Calculations on the (10-10) surface plane of 2H-gallium(III) antimonide (11.4 Å slab) with PBE yield a surface energy per unit area of 0.38 J/m².

With revPBE, we obtain for the (100) surface plane of tetragonal hafnium(IV) oxide (9.0 Å slab) (remark: doubtful: it includes the strain energy of another functional's geometry) a surface energy per unit area of 1.35 J/m².

Calculations on the (100) surface plane of Ni2La3B2N3 (I4/mmm) (3.7 Å slab) with PBEsol yield a surface energy per unit area of 1.42 J/m².

Calculations on the (111) surface plane of fcc metallic silver (7.0 Å slab) with PET-OMAD-S (machine-learned potential) yield a surface energy per unit area of 1.00 J/m². In the lab, Ag (Fm-3m) shows a mean surface energy of 1.14 J/m².